Computed values

tetragonal AlGaHgSe4 in I-4 / rMS-RPBEl / electron effective mass m*: 0.17 mₑ
tetragonal InCuNb4 in I422 / PBEsol / average DOS within approximately ±0.4 eV of the Fermi level: 0.911 states/eV per atom
rhombohedral Sn5C3 in R3m / PBEsol / formation energy from the elements: 0.62 eV/atom
hexagonal Fe6BGe2 in P-62m / MACE-MPA-0 (machine-learned potential) / formation energy from the elements: -0.15 eV/atom